When a Zn atom (neighbours O at 1.95, 2.02 and 2.05 Å; H at 1.62 Å; nearest metal Zn at 3.09 Å; 1.62 Å from the defect) at two interstitial H from a split H2 (charge 0; as one H on metal and a hydroxyl; the metals nearest to either H are Zn at 1.6 Å, Zn at 2.4 Å, Zn at 2.5 Å, In at 2.6 Å and In at 2.7 Å) in amorphous In-Zn-O with In:Zn = 1:5 is calculated with LAK ΔSCF on r²SCAN geometries (remark: not checked against measurements; a learned potential made the glass; includes a lasting rearrangement of the glass), the Zn 2p core-level shift (CLS) from the mean Zn binding energy in the pristine film is 0.14 eV.
When a substrate-free Hf$_{0.5}$Zr$_{0.5}$O$_{2}$ film 6 cation layers thick, cut parallel to the (101) plane of the tetragonal P42/nmc crystal (indexed on a 3.6 × 3.6 × 5.2 Å cell, Hf and Zr in alternate planes, with 2 H2O taken up on each face, doped with 2 N for O and 1 O vacancy per 45 Å² cell, dopants in the outermost cation layer at the face with the higher vacuum level before doping) is calculated with r²SCAN+rVV10 (remark: not checked against measurements), the change in bond vectors far from the dopant atoms (mean) is 0.01 Å.
We ran LAK on r²SCAN geometries on Ge (Fd-3m) with Ti on 3.12% of the Ge sites (1.4×10²¹ cm⁻³) (periodic array of neutral dopants, at the undoped r2SCAN lattice, no spin-orbit coupling, conduction band edge taken at L) (remark: not checked against measurements) and found that its calculated average position of the impurity-derived gap band with respect to the valence band top is 1.00 eV, its calculated E$_{min}$ − E$_{VBM}$ for the impurity band in the gap is 0.77 eV, its calculated E$_{top}$ − E$_{VBM}$ for the impurity band in the gap is 1.14 eV, its in-gap impurity band (IB) occupancy is 0.0 %, its Ti site-projected character of the impurity band (IB) within the bandgap is 75 % and its degree of localisation of the in-gap impurity band on the atoms neighbouring Ti is 4 %.
We ran HSE06 ΔSCF on an Al atom (bonded to 4 O at 1.86 to 2.08 Å; 1.6 Å from the defect's centre; 4.1 Å into the amorphous Al2O3 from the interface at the Ga face (0001) of Al0.25Ga0.75N) at an O vacancy (charge 0; 3.6 Å into the amorphous Al2O3 from the interface at the Ga face (0001) of Al0.25Ga0.75N) in a stack of Al$_{0.25}$Ga$_{0.75}$N(0001) with an overlayer of Al$_{2}$O$_{3}$ (remark: atoms' shifts narrowly missed their lab check; one small model of the interface; the glass has partly ordered; the frozen core made Al's shifts 12% off in test molecules; includes this model's interface dipole) and found that its Al 2p binding energy minus its average over interior sites of the Al$_{0.25}$Ga$_{0.75}$N without the defect is 0.40 eV.
We ran RPBE//rev-vdW-DF2 on the reaction 13/2 [Al(N(CH3)2)3]2(g) + 12 Ti(CH3)Cl3(g) → Ti3Al(s) + 12 Al(N(CH3)2)2(CH3)(g) + 9 TiCl4(g) + 15/2 HN(CH3)2(g) + 15/2 CH3NCH2(g) (remark: this method missed its lab check, putting depositions too far uphill) and found that its Gibbs free energy of reaction at 200 °C and 1 bar partial pressure of each gas is -3.18 eV.
We ran transition-state theory with Eckart tunneling on r²SCAN-D4//ωB97X-D3(BJ) on the gas-phase insertion Ta(CH3)3Cl2 + GeH2 → Ta(GeH2CH3)(CH3)2Cl2 (remark: the same calculation in ωB97M-V missed its lab check on rates; part of the path wasn't followed, so the barrier may be higher; overstated, as the saddle lies below the reactants; may be far slower at low pressure) and found that its log10 of the high-pressure-limit rate constant (cm³ molecule⁻¹ s⁻¹) at 100 °C is -12.5, its log10 of the high-pressure-limit rate constant (cm³ molecule⁻¹ s⁻¹) at 200 °C is -12.8, its log10 of the high-pressure-limit rate constant (cm³ molecule⁻¹ s⁻¹) at 300 °C is -12.9 and its log10 of the high-pressure-limit rate constant (cm³ molecule⁻¹ s⁻¹) at 400 °C is -12.9.
We ran ωB97M-V with measured sublimation enthalpies and rev-vdW-DF2's formation energy of the solid on the reaction Cu(hfac)(vtms)(g) + 2 Al(CH3)3(g) → CuAl(s) + Al(hfac)(CH3)2(g) + vtms(g) + 1/2 CH3CCH(g) + 5/2 CH4(g) (hfac: hexafluoroacetylacetonate, vtms: vinyltrimethylsilane, SiC5H12) (remark: this method missed its lab check) and found that its enthalpy of reaction at 298 K is -2.54 eV.
When a freestanding NW (wire axis ∥ [001], D = 0.59 nm) of W$_{2}$N (ditungsten nitride) (I4$_{1}$/amd, no. 141) (18 atoms per repeat, as W12N6, 300 K, current along the wire) is calculated with PBEsol on rescaled r²SCAN geometries (remark: not checked against measurements; functionals differ widely on its moments; very sensitive to the Fermi level), the ballistic conductance is 0.869 G₀, the ballistic conductance per unit area is 0.245 ×10¹⁵ S/m², the area-normalized ballistic conductance relative to bulk is 0.330 and the σ/σ$_{bulk}$ in the constant relaxation time approximation with τ = τ$_{bulk}$ is 0.154.
When SiMe4 adsorbed on fluorinated rutile SnO2(110), with 4.7 terminal F and 4.7 bridging F per nm² (coverage 0.78 per nm², intact) is calculated with r²SCAN+rVV10 (remark: the gap nearly closes, so it's sensitive to the cell and method; at best metastable, as a reacted form is lower in r2SCAN+rVV10), the shortest nonbonded distance from H of the adsorbed species to Sn of the substrate surface is 3.36 Å.
When brittle cleavage along a (0001) sheet of Cd solutes occupying Ru lattice sites in Ru (ruthenium) (P6$_{3}$/mmc, no. 194) (3.95 Cd per nm² or 1 per 4 primitive cells of the plane, neutral cell, cut between atomic planes 2.13 Å apart) is calculated with RPBE on rescaled r²SCAN geometries (remark: not checked against measurements; may be of another magnetic state), the change in unrelaxed cleavage energy per Cd atom with respect to the pristine crystal is -1.69 eV, the critical stress σ$_{c}$ for rigid cleavage, estimated at the r²SCAN peak-stress opening is 28.3 GPa and the relative change in peak traction compared with the pure crystal, estimated at the r2SCAN peak opening is -19.0 %.
We ran BEEF-vdW on rev-vdW-DF2 geometries on an ordered monolayer of the aminosilane C16H34F3NSi (O-H* + R-SiMe2(NMe2) → O-SiMe2R* + HNMe2, R = 12,12,12-trifluorododecyl) on hydroxylated α-Al$_{2}$O$_{3}$(0001) surface with 15.3 bridging OH groups per nm² (3.41 molecules per nm², 2 per cell) (remark: not checked against measurements) and found that its reaction energy per molecule relative to the uncoated surface and gas-phase molecules (negative = favorable) is 0.37 eV.
When a Zn atom (bonded to 4 O; 2.29 Å from the defect) at an O vacancy holding two H (charge +2; as one H on metal and a hydroxyl; the missing O was bonded to 2 Ga and 1 Zn; nearest metals Ga at 1.6 Å, Zn at 2.7 Å, Ga at 2.8 Å, Ga at 2.8 Å and Ga at 3.1 Å) in amorphous InGaZnO_x (In/Ga/Zn molar ratio 1/2/1) is calculated with r²SCAN (remark: not checked against measurements; a learned potential made the glass; without the cell's charged background, about 0.2 eV higher per unit of positive charge; with the core hole its sign may differ), the initial-state chemical shift of the Zn 1s binding energy from its mean in the defect-free film is 0.40 eV and the initial-state chemical shift of the Zn 1s XPS binding energy from the same atom's defect-free value is 0.44 eV.
We ran r²SCAN+rVV10//rev-vdW-DF2 on solid Mg(C6H8B)2 (C6H8B has SMILES CB1C=C[CH-]C=C1) (molecular crystal, space group P21/c, 2 formula units per primitive cell) (remark: the same calculation in rev-vdW-DF2 missed its lab check on differences between like compounds) and found that its static sublimation energy without vibrational contributions is 99.6 kJ/mol and its enthalpy of sublimation at 298 K is 93.8 kJ/mol.
We ran RPBE//r²SCAN+rVV10 on the reaction Cu(OH)* → Cu vacancy + Cu(OH)(g) at a top Cu atom (originally bonded to 3 Cl) on (110) surface of CuCl (1.60 nm² cell) (remark: not checked against measurements; the whole slab distorted, so it may not be the real surface) and found that its energy to desorb the etch product is 1.97 eV.
When the open step along [1-100] on the (0001) surface of Co (P63/mmc) (unreconstructed, one layer high) is calculated with r²SCAN+rVV10 on rescaled PBEsol geometries (remark: this method missed its lab check), the formation energy per unit step length extrapolated to the non-interacting step limit from terrace widths between 2.5 and 6.1 Å is 193.5 meV/Å.
When an F atom (bonded to Mo; one of 3 alike) of intact adsorbed MoF6 on amorphous HfO$_{2}$ with a surface fluorine density of 6.7 nm⁻² (coverage 0.84 per nm²) is calculated with r²SCAN ΔSCF on r²SCAN+rVV10 geometries (remark: not checked against measurements; one small patch, and a learned potential made the glass; the surface is metastable, as it has a lower form; a bond of the surface opens; less sure, as electrons probably drifted into a level that the hole pulls down), the F 1s binding energy shift relative to F bonded to Mo in gas-phase MoF$_{6}$ is -2.51 eV and the F 1s core-level shift minus its initial-state part, relative to F bonded to Mo in gas-phase MoF$_{6}$ is -1.41 eV.